Simulation summary

1. Cd₂SeTe (Cm), neutral vacancy on the tellurium sublattice (VTe) (site 2 of 2), 32-atom cell, chemical potentials of the pure elements: PBEsol defect formation energy 2.28 eV